First-principles data

r2SCAN gives the niobium rhenium silicide NbReSi (#46) a shear modulus of 114 GPa, a Young's modulus of 299 GPa, a Poisson ratio of 0.31, a density of 11.4 g/cm³, a hydrostatic bulk modulus of 256 GPa and a universal anisotropy index of 0.92.

r²SCAN shifted to the HSE06 gap gives Gd2W2O9 (Pbcn) a refractive index at long wavelengths of 2.14, an electronic permittivity of 4.58, a refractive index at 589 nm of 2.20, a birefringence at long wavelengths of 0.079, a birefringence at 589 nm of 0.091 and a Abbe number of 27.

r2SCAN predicts that TiVCr intermetallic (#107) has a quadrupole coupling size (V) of 1.62 MHz, a highest NQR line (V) of 0.348 MHz, a field gradient Vzz (Cr) of 0.84 ×10²¹ V/m², a field gradient's asymmetry (Cr) of 0.00, a quadrupole coupling size (Cr) of 3.06 MHz and a highest NQR line (Cr) of 1.53 MHz.

r2SCAN predicts that PtSr2TeO6 (#12) has an elastic constant (C11) of 176 GPa, an elastic constant (C12) of 65.9 GPa, an elastic constant (C13) of 64.7 GPa, an elastic constant (C22) of 234 GPa, an elastic constant (C23) of 138 GPa and an elastic constant (C33) of 263 GPa.

r2SCAN gives the sodium promethium yttrium fluoride Na2PmYF8 (#119) (remark: 4f levels left out) an energy above hull of 28 meV/atom and a density of 4.42 g/cm³.

r²SCAN+rVV10 gives Ag5AsSe4 (#1) a hole mass (at 9° from the normal to the bc plane) of 0.44 m_e, a hole mass (at 9° from b) of 1.2 m_e and a hole mass (at 2° from the normal to the ab plane) of 11 m_e.

r2SCAN predicts that Sc5Zr5Ga6 intermetallic (#38) has a nearest neighbours (Zr–Ga) of 2.77 Å and a nearest neighbours (Sc–Ga) of 2.79 Å.

HSE06 predicts that RbMgCrF6 (Imma) has a calculated least direct gap of 5.15 eV.

r²SCAN+rVV10 predicts that ordered In0.5Al0.5Se (#8) has a nearest neighbours (Al–Se) of 2.38 Å and a nearest neighbours (In–Se) of 2.93 Å.

r2SCAN gives the hafnium oxide Hf3O (#182) a shear modulus of 80.9 GPa, a Young's modulus of 208 GPa, a Poisson ratio of 0.28, a density of 13.4 g/cm³, a hydrostatic bulk modulus of 160 GPa and a universal anisotropy index of 0.28.

r²SCAN+U gives BaCr3B4O12 (#155) a plasma frequency of 0.64 eV, a rms Fermi velocity of 0.63 ×10⁵ m/s, a resistivity times mean free path of 84.2 ×10⁻¹⁶ Ω m², a lowest plasma frequency of 0.57 eV, a highest plasma frequency of 0.75 eV and a resistivity times mean free path along best axis of 63.0 ×10⁻¹⁶ Ω m².

r²SCAN+U gives SrCoAsO5H (#19) an electron mass (along a) of 0.48 m_e, an electron mass (along c) of 0.48 m_e and an electron mass (along b) of 0.50 m_e.

r²SCAN+rVV10 gives C12H11NO3 (#2) a volume of 8.9 Å³ per atom.

r²SCAN+rVV10 gives TaAsO4 (#12) a calculated band gap of 3.75 eV.

r²SCAN+U predicts that Ti2VO7P (#1) has a nearest neighbours (P–O) of 1.52 Å, a nearest neighbours (Ti–O) of 1.80 Å and a nearest neighbours (V–O) of 2.06 Å.

r²SCAN shifted to the HSE06 gap predicts that RbNaZrO3 (C2/c) has a refractive index at 589 nm (along a) of 1.73, a refractive index at 589 nm (along c) of 1.79 and a refractive index at 589 nm (along b) of 1.82.